Within r2SCAN meta-GGA, WPd₅Te [P4/mmm] is found to have a N(E) within ~0.4 eV of EF of 0.800 states/eV per atom.
Ag₂CuPO₄ [P1] (+1.6% strain applied along the [001] axis) was studied in ωB97X, where its calculated E_gap equals 6.82 eV.
Within WC, Lu₂Mo₂C₃ [C2/m] is found to have a calculated E_gap of 0.00 eV.
Within rVV10, C₈H₉IN₂O₃ [P1̄] is found to have a mh* (harmonic average over directions) of 3.171 m_0.
Within HSE06 hybrid DFT, a 2D sheet of Ge₂Bi₂S₅ (lattice fixed to that of Ge₂Bi₂Se₅) is found to have a calculated E_gap of 0.84 eV.
Within r2SCAN meta-GGA, NiPtIr12 [P-1] (on the lattice of NiPtCu12) is found to have a N(E) within ~0.4 eV of EF of 0.758 states/eV per atom.
MnFeZn2 [I4/mmm] (at 3 GPa) was studied in HISS, where its calculated E_gap equals 0.00 eV.
Within WC, scandium trihydride [R3̄c] (at p = 10 GPa) is found to have a N(E) within ~0.2 eV of EF of 0.084 states/eV per atom.
C₁₈H₄F₄N₄Se₄ [P1̄] (lattice fixed to that of C₁₈H₄F₄N₄S₄) was studied in Hartree-Fock, where its calculated E_gap equals 7.60 eV.
Within r2SCAN meta-GGA, Sc₂Al₂B₃N₇ [Imm2] is found to have a mh* (harmonic average over directions) of 1.446 m_0.
Within rev-vdW-DF2, Li₂TiBr₆ [P3̄1m] (lattice fixed to that of Li₂HfBr₆) is found to have a bulk modulus B of 12 GPa.
Within optB88-vdW, Sr₂Cu₂GaGe₃ [Amm2] is found to have a formation energy per atom of -0.42 eV/atom.